| crystal | space group | theory | number of 4p electrons per gallium atom in filled states | occupied Ga 4p band center relative to the Fermi level [eV] |
|---|---|---|---|---|
| Ga₃Rh₄MgY₂ | P4̄m2, no. 115 | DFT (r2SCAN) | 2.3 | -3.05 |